compound  symmetry  system  method  remark  result
Au-Ag compound AuAg2  C2/m, no. 12  biaxially strained by -1.5% in the (001) plane  PBEsol  -  lowest Γ-point phonon frequency excluding acoustic modes (imaginary reported as negative) 51.17 1/cm
calcium copper magnesium silicide (CaCuMgSi2)  I-4m2, no. 119  with the lattice vectors of CaAgMgSi2  r²SCAN  -  average nearest-neighbor distance 2.653 angstrom; average distance from the Cu site to its 8 nearest neighbors 2.815 angstrom
InSb  P4/nmm  -  vdW-DF3-opt1  -  lowest Γ-point phonon frequency excluding acoustic modes (imaginary reported as negative) 50.10 1/cm
rubidium calcium cadmium telluride (Rb2CaCd2Te4)  C2/m, no. 12  -  PBEsol  -  conduction-band effective mass 0.19 m₀
Ga2CS  I-42d, no. 122  biaxially strained by -1.2% in the (100) plane  r²SCAN  -  lowest Γ-point phonon frequency excluding acoustic modes (imaginary reported as negative) 117.4 1/cm; average ε_∞ 7.231; polarization-averaged long-wavelength refractive index 2.689
CuAl3As2Te2  P-4m2, no. 115  -  optB88-vdW  doubtful: it includes the strain energy of another functional's geometry  enthalpy of formation -0.46 eV atom⁻¹
Y5ScSe3S3  Cm, no. 8  -  PBEsol  -  volume 21.3 Å^3/atom
La-Co-Cu compound LaCo3Cu2  P6/mmm, no. 191  -  LDA  -  magnetic moment per atom 0.58 μ_B/atom
Ta-W-Nb-Mo compound Ta3W6NbMo2  Immm, no. 71  -  HSE06  -  calculated electronic band gap 0.00 eV
sodium tantalum fluoride (NaTaF6)  Fm-3m, no. 225  -  PET-MAD-S 1.6 (machine-learned potential)  without LO-TO splitting  maximum zone-center phonon frequency (no LO-TO splitting) 693 1/cm
GeSi7  Cm, no. 8  -  r²SCAN  -  lowest Γ-point phonon frequency excluding acoustic modes (imaginary reported as negative) 102.1 1/cm
potassium sodium bismuth bromide (KNa2BiBr6)  R3, no. 146  biaxially strained by +1.6% in the (0001) plane  HISS  -  lowest Γ-point phonon frequency excluding acoustic modes (imaginary reported as negative) 43.62 1/cm
PdRuGe  P63/mmc  -  vdW-DF3-opt1  -  electronic density of states near the Fermi level (within about 0.2 eV) 0.773 states/eV per atom
YScAu4  C2/m  -  r²SCAN  -  electronic density of states near the Fermi level (within about 0.2 eV) 0.347 states/eV per atom; G_Hill 46.40 GPa; isotropic Young's modulus in the Voigt–Reuss–Hill (VRH) scheme 123.0 GPa; ν_VRH 0.325; polycrystalline longitudinal sound velocity 3.712 km s⁻¹; v_t (polycrystal) 1.889 km s⁻¹
Sr-Mg-Zn-In compound SrMgZnIn2  I-4m2, no. 119  -  HSE06  doubtful: it includes the strain energy of another functional's geometry  enthalpy of formation -0.30 eV atom⁻¹
rutile SnO2  P42/mnm  +2% biaxial strain in the (100) plane  SevenNet-l3i5 (machine-learned potential)  -  E_strained − E_unstrained 7.428 meV atom⁻¹; mean biaxial stress (tension positive) 4.689 GPa